DFT results

| crystal | symmetry | case | theory | calculated energy gap [eV] |
|---|---|---|---|---|
| ordered Ga0.5Al0.5N | Pna21 | - | HSE06 | 4.44 |
| CaYRh2 | P4/mmm | (110) surface, 9.5 Å film | HSE06 | 0.00 |
| As2EuRu2 | - | (101)-oriented film, thickness ≈ 8 Å, Si substituted for the outermost As | PBEsol | 0.00 |
| (11-20)-oriented Br3LiSn surface | R3c | t_film = 10.8 Å | HISS | 3.64 |
| (110)-oriented Al4MoTi surface | Imma | t_film = 8.2 Å | PBEsol+DMFT | 0.00 |
| Cu2InIrSc4 | C2/m | - | HSE06 | 0.00 |
| MgNiO4Zn2 | Cmmm | - | LDA | 0.72 |
| CV3 | - | (100)-oriented film, thickness ≈ 8 Å, Nb substituted for the outermost V | HSE06 | 0.00 |
| Pd4Au3 | Immm | (010) surface, 5.9 Å film | HSE06 | 0.00 |
| Fe3Ni2Pt | - | (110)-oriented film, ~7 Å thick, indexed on the ordered crystal's axes, outermost Fe replaced by Mn | PBEsol | 0.00 |
| ordered Ga0.6Al0.4As0.5P0.3Sb0.2 | C2 | - | HSE06 | 1.46 |
| La2AgSi2 | C2/m | - | r2SCAN-L | 0.00 |
| BaCaPt | P4/nmm | (100) surface, 7.1 Å film | r2SCAN | 0.00 |
| (101)-oriented AgTi2 surface | I4/mmm | t_film = 14.1 Å | r2SCAN+SOC | 0.00 |
| (100)-oriented C4Ti3W surface | I4/mmm | t_film = 6.4 Å | HSE06 | 0.00 |
| BaIn5Ir2 | Immm | - | r2SCAN+SOC | 0.00 |